DFT results

β-Ga₂O₃ (C2/m), Be on the Ga site neighboring an O vacancy, minimum-energy configuration at every charge state | r2SCAN meta-GGA (remark: its two charges lie on unlike sites or axes; not checked against measurements) | transition level ε(+/-) measured from the VBM: 2.64 eV | pressure derivative of the (+1/-1) level position above the valence-band maximum: 7 meV/GPa | pressure dependence of the (+1/-1) level depth below EC, d(EC − ET)/dP: 38 meV/GPa
bixbyite In2O3 (Ia-3), Mo on In's site next to a vacancy of In, on the In site with 6 O neighbours at a mean 2.19 Å and the In site with 6 O neighbours at a mean 2.19 Å, net spin 0 μB at charge +2 and 1 μB at charge +1, in a metastable form at charge +1 | DD-r2SCAN (remark: one charge is never the lowest (negative U)) | transition level ε(2+/+) measured from the VBM: 2.33 eV | transition level ε(2+/+) measured down from the CBM: 1.18 eV
4H-SiC, Be on the Si site neighboring F on the C site, minimum-energy configuration at every charge state | HSE06 hybrid DFT (remark: not checked against measurements) | transition level ε(+/-) measured from the VBM: 1.98 eV | pressure derivative of the (+1/-1) level position above the valence-band maximum: 2 meV/GPa | pressure dependence of the (+1/-1) level depth below EC, d(EC − ET)/dP: 0 meV/GPa
wurtzite CdS (P6₃mc), Bi on the Cd site | r2SCAN+rVV10 with HSE06 band edges + a polaron self-interaction correction (remark: spin-orbit coupling matters here, and is left out) | transition level ε(+/0) measured from the VBM: 2.09 eV | transition level ε(+/0) measured down from the CBM: 0.14 eV